{"formula": "zinc-blende silicon carbide", "case": "Cl substituting for C, 3C polytype, charge +2, spin 1/2, about Td symmetry, nucleus: C with 4 Si at 1.87 to 1.89 Å, 3.57 Å from the atom with the most spin, mean of 6 alike", "xc": "HSE06", "remark": "the cell is far too small for this state", "isotropic ¹³C hyperfine coupling a [MHz]": 18.3, "axial ¹³C hyperfine coupling b (A∥ = a + 2b) [MHz]": -0.04, "net spin on the atom (in its Voronoi cell) [electrons]": 0.003, "net s spin on the atom (in its PAW sphere) [electrons]": 0.002}